Pt(001)/P4mm-BaTiO3(001)/Pt(001) junction in short circuit, 25 cation monolayers, BaO terminal planes, fcc Pt electrodes at the film's in-plane lattice, atomically sharp monodomain model, planes counted starting at the interface from which P points away by r²SCAN+rVV10 (remark: not checked against measurements) => out-of-plane polar cation-anion offset in cation plane 25 0.17 Å